crystal & space group & system & theory & smallest-magnitude principal value of the ¹³C hyperfine tensor [MHz] & ¹³C hyperfine tensor eigenvalue with the second-largest absolute value [MHz] & ¹³C hyperfine principal value Azz (largest in magnitude) [MHz] & part of the ¹³C hyperfine constant a_iso due to core-electron spin polarization [MHz] \\
\hline
carbon & #227 & molybdenum substitutional, charge 0, spin 1, about Td symmetry, nucleus: C with 4 C at 1.50 to 1.56 Å, 2.59 Å from the atom with the most spin, mean of 12 alike & HSE06 hybrid DFT & 19.1 & 19.2 & 24.1 & -0.82 \\
4H-silicon carbide & - & aluminum at the silicon position adjacent to oxygen at the carbon position, 4H polytype, charge 0, spin 1/2, on the hexagonal site of C and the quasi-cubic site of Si, about C1 symmetry, nucleus: C with 4 Si at 1.85 to 1.88 Å, 1.85 Å from the atom with the most spin & HSE06 hybrid DFT & 0.14 & 0.28 & 11.2 & -2.08 \\